Simulation summary

| Compound | Symmetry | System | Functional | Result |
|---|---|---|---|---|
| LaYCo2 | C2 | Zn substituting for Co (site 1 of 2), 1 in 14 | r2SCAN meta-GGA | density of states within about 0.4 eV of the Fermi level 1.065 states/eV per atom |
| Y2Al | Pnma | (001) surface, 9.4 Å film | r2SCAN meta-GGA | density of states within about 0.2 eV of the Fermi level 1.008 states/eV per atom |